DFT results

Compound; System; Functional; Remark; Energy of the crystal that it was cut from relative to the bulk monoclinic (P21/c) phase [meV per cation]
freestanding (001)-oriented Hf₀.₅Zr₀.₅O₂ thin film 4 cation layers thick, cut from the ferroelectric orthorhombic Pca2_1 phase; polarization along the c axis, alternating Hf/Zr layers, coverage of 2 H₂O per 26 Å² on each surface; r²SCAN on r²SCAN+rVV10 geometries; not checked against measurements; 55.3
freestanding (001)-oriented HfO₂ thin film 2 cation layers thick, cut from the ferroelectric orthorhombic Pca2_1 phase; polar axis ∥ c, double-sided H₂O adsorption at 2 per 26 Å² per face; PBEsol on r²SCAN+rVV10 geometries; not checked against measurements; 60.0